Nb4CdCaO12 (No. 12) by mBEEF (remark: doubtful: it includes the strain energy of another functional's geometry) -> E_f -2.85 eV/atom